DFT-PBE run on bismuth titanium oxide BiTiO3 (R3m, No. 160) finished: mean atomic volume = 12.9 Å^3/atom
DFT (LDA) run on A15 V3Ga (Pm-3n, No. 223) finished: DOS near EF (about ±0.2 eV) = 1.942 states/eV per atom, maximum local spin moment = 0.000 μ_B
DFT-PBEsol run on Ag3Zn3SnGe (Pm), on the lattice of Pd3Zn3SnGe finished: DOS near EF (about ±0.2 eV) = 0.305 states/eV per atom
PBE+D3(BJ) run on bismuth tantalum carbide BiTaC2 (P3m1, No. 156) finished: DOS near EF (about ±0.4 eV) = 0.329 states/eV per atom
DFT-PBEsol run on SnGe (F-43m), +3% biaxial strain in the (001) plane finished: DOS near EF (about ±0.2 eV) = 0.069 states/eV per atom, strain energy = 12.07 meV atom⁻¹, half-trace of the in-plane stress tensor (compression negative) = 2.217 GPa
PBE+D3(BJ) run on alpha-PtO2 (P-3m1, No. 164), (0001) plane strained biaxially by +1.2% finished: lattice parameter along the a axis = 3.184 angstrom, c lattice constant = 4.085 angstrom, density = 10.51 g/cc, mean nearest-neighbour distance = 2.053 angstrom, shortest O nearest-neighbour distance = 2.053 angstrom, longest O–neighbour distance in the first coordination sphere = 2.053 angstrom; vs lab value: unstrained PtO2 (P-3m1): density 10.2 g/cm³; unstrained PtO2 (hexagonal, P-3m1): a = 3.08, c = 4.19 Å
optB88-vdW run on scandium gallium oxide ScGaO3 (Pm-3m, No. 221) finished: E_f = -2.32 eV atom⁻¹
EAM (force field) run on intermetallic FePt2Ni5 (P4/mmm, No. 123) finished: mean atomic volume = 11.5 Å^3/atom